Calculated properties

KRb3F2Cl2 (Pm, monoclinic) by r2SCAN (remark: doubtful: it includes the strain energy of another functional's geometry) => formation energy referenced to the Pma2 phases of Rb2FCl and K2FCl 11.25 meV/atom
K3RbF2Cl2 (Pm, monoclinic) by r2SCAN (remark: doubtful: it includes the strain energy of another functional's geometry) => formation energy referenced to the Pma2 phases of Rb2FCl and K2FCl -10.22 meV/atom